| formula | space group | case | method | remark | result | experiment |
|---|---|---|---|---|---|---|
| Rb2SnO2 | P2_12_12_1 | - | DFT-r2SCAN | - | static dielectric constant κ 8.7 | - |
| ZrTe4 | P4/mcc | - | DFT-r2SCAN | - | (1/ρ)(dρ/dT) at 300 K 0.35 % per K; electrical resistivity at 77 K 18 μΩ cm; 300 K resistivity of a 8 nm line along the most conductive of the three axes 190 μΩ cm; current-weighted electron mean free path at 300 K 9.6 nm; Drude scattering time τ at 300 K 19 fs; carrier thermal conductivity at 300 K according to the Wiedemann–Franz law 8.1 W/mK | - |
| sidorenkite (sodium manganese carbonophosphate) | - | - | DFT-HSE06 | - | ε∞ 2.43; index of refraction 1.56; linear birefringence 0.057; sub-bandgap reflectance 0.048; electronic polarisability 11.9 Å³ per formula unit | refractive index 1.563 (sidorenkite, at 589 nm) |
| CaZn2WN4 | Pmn2_1 | - | DFT-r2SCAN | - | √⟨u²⟩ per Cartesian component for Ca at 0 K 0.050 Å; √⟨u²⟩ per Cartesian component for Zn at 0 K 0.042 Å; √⟨u²⟩ per Cartesian component for W at 0 K 0.027 Å; √⟨u²⟩ per Cartesian component for N at 0 K 0.055 Å | - |
| LN-type zinc metatitanate | - | conduction-band electrons | HSE06 with spin–orbit coupling | - | S (300 K, doping 1e+18 cm⁻³) -790 μV K⁻¹; S (300 K, doping 1e+19 cm⁻³) -591 μV K⁻¹; S (300 K, doping 1e+20 cm⁻³) -394 μV K⁻¹; S (300 K, doping 1e+21 cm⁻³) -206 μV K⁻¹ | - |
| BaSn | Cmcm | - | DFT-r2SCAN | - | √⟨u²⟩ per Cartesian component for Ba at 0 K 0.043 Å; √⟨u²⟩ per Cartesian component for Sn at 0 K 0.043 Å | - |
| K2Pd3US6 | Fmmm | - | PBEsol+U | - | frequency of the strongest IR mode 250 cm⁻¹; highest infrared intensity among the vibrational modes 315 km/mol; total intensity of the IR-active modes 1559 km/mol; highest LO frequency of the IR-active modes 353 cm⁻¹ | - |
| HfZr5 | P6/mmm | - | DFT-r2SCAN | - | electron-phonon coupling parameter λep 0.46; percentage of the electron-phonon coupling constant λ from the three lowest branches 20 %; critical temperature for superconductivity 0.71 K; anisotropic superconducting transition temperature 0.69 K; critical temperature Tc estimated with McMillan's equation 0.80 K; Allen–Dynes Tc 0.81 K | - |
| Sr3Zr2O7 | I4/mmm | conduction-band electrons | HSE06 with spin–orbit coupling | - | S (300 K, doping 1e+18 cm⁻³) -480 μV K⁻¹; S (300 K, doping 1e+19 cm⁻³) -282 μV K⁻¹; S (300 K, doping 1e+20 cm⁻³) -95 μV K⁻¹; S (300 K, doping 1e+21 cm⁻³) -20 μV K⁻¹ | - |
| BaAgP | P6_3/mmc | - | HSE06 with spin–orbit coupling | - | equilibrium electron-hole pair density of the undoped crystal at 600 K 3.4e+16 per cm³; equilibrium electron-hole pair density of the undoped crystal at 900 K 7.9e+17 per cm³ | - |
| La3AuGeS7 | P6_3 | - | DFT-r2SCAN | - | frequency of the strongest IR mode 208 cm⁻¹; highest infrared intensity among the vibrational modes 1572 km/mol; total intensity of the IR-active modes 4948 km/mol; highest LO frequency of the IR-active modes 424 cm⁻¹ | - |
| BaIr2In9 | P6/mmm | - | DFT-r2SCAN | - | √⟨u²⟩ per Cartesian component for Ba at 298 K 0.173 Å; √⟨u²⟩ per Cartesian component for Ir at 298 K 0.078 Å; √⟨u²⟩ per Cartesian component for In at 298 K 0.112 Å | - |
| ordered Mg0.5Zn0.5Se | Pmn2_1 | temperature: 600 K | r²SCAN+rVV10 | - | percentage ratio of third-order to harmonic forces under classical thermal sampling 30; percentage contribution of four-phonon processes to the scattering of heat-carrying phonons 25; percentage of κ_lat carried by phonon coherences 3 | - |
| zirconium carbosulfide MAX phase | - | - | DFT-r2SCAN | - | superconducting transition temperature for μ* = 0.10 0.00 K; superconducting transition temperature for μ* = 0.16 0.00 K | - |
| Pb2(SeO4)F2 | C2/c | - | DFT-r2SCAN | - | rms vibrational amplitude of Pb in the a direction at 298 K 0.125 Å; root-mean-square displacement of lead atoms along b at 298 K 0.124 Å; rms thermal displacement of Pb atoms parallel to c at 298 K 0.120 Å; rms vibrational amplitude of Se in the a direction at 298 K 0.105 Å; root-mean-square displacement of selenium atoms along b at 298 K 0.092 Å; rms thermal displacement of Se atoms parallel to c at 298 K 0.102 Å | - |
| Ca3SbP | Pmmn | - | r²SCAN+rVV10 | - | mean phonon frequency ⟨ω⟩ for Ca atoms 164 cm⁻¹; mean phonon frequency ⟨ω⟩ for Sb atoms 94 cm⁻¹; mean phonon frequency ⟨ω⟩ for P atoms 223 cm⁻¹ | - |
| CaY4S7 | Cm | - | DFT-r2SCAN | - | highest LO frequency of the IR-active modes 363 cm⁻¹ | - |
| TiTa5Ir2 | P-4m2 | - | PBEsol with spin–orbit coupling | - | median phonon energy weighted by contribution to the resistivity at 77 K 15 meV | - |
| Mn2FeCr3O8 | R-3m | temperature: 600 K | r²SCAN+U | - | phonon thermal conductivity (κph) 11 W/mK; lattice thermal conductivity κ_pure of isotopically pure material 11 W/mK; κL at 100 nm grain size 6.8 W/mK; thermal diffusivity due to phonons 3.2 mm²/s; volumetric heat capacity at constant volume 3.53 MJ/(m³ K); heat-capacity-weighted mean anharmonic linewidth relative to frequency (%) 1.9 | - |
| Cr4SnSe8 | F-43m | temperature: 300 K | DFT-r2SCAN | - | upper cut-off frequency enclosing 50% of the integrated spectral thermal conductivity κ(ω) 38 cm⁻¹; upper cut-off frequency enclosing 90% of the integrated spectral thermal conductivity κ(ω) 77 cm⁻¹ | - |
| MgHgSn2P4 | I-4 | - | r²SCAN and r²SCAN+rVV10 | signs depend on the cell's orientation | lattice-mediated part of the Pockels coefficient r63 0.11 pm/V; lattice-mediated part of the Pockels coefficient r41 0.28 pm/V; lattice-mediated part of the Pockels coefficient r51 -0.05 pm/V; lattice-mediated part of the Pockels coefficient r13 -0.01 pm/V | - |
| Sr5CaSe6 | C2/m | holes | HSE06 with spin–orbit coupling | - | S (600 K, doping 1e+18 cm⁻³) 588 μV K⁻¹; S (600 K, doping 1e+19 cm⁻³) 391 μV K⁻¹; S (600 K, doping 1e+20 cm⁻³) 203 μV K⁻¹; S (600 K, doping 1e+21 cm⁻³) 73 μV K⁻¹ | - |
| ordered Ba0.5Sr0.5S | P4/nmm | temperature: 300 K | r²SCAN+rVV10 | - | median heat-carrier MFP 44 nm; median group velocity vg of the heat carriers 2.2 km s⁻¹; median phonon lifetime (heat-carrying modes) 20 ps | - |
| clinopyroxene CaZnGe2O6 | C2/c | - | DFT-r2SCAN | - | rms vibrational amplitude of Ge in the a direction at 298 K 0.064 Å; root-mean-square displacement of germanium atoms along b at 298 K 0.073 Å; rms thermal displacement of Ge atoms parallel to c at 298 K 0.068 Å; rms vibrational amplitude of O in the a direction at 298 K 0.085 Å; root-mean-square displacement of oxygen atoms along b at 298 K 0.091 Å; rms thermal displacement of O atoms parallel to c at 298 K 0.086 Å | - |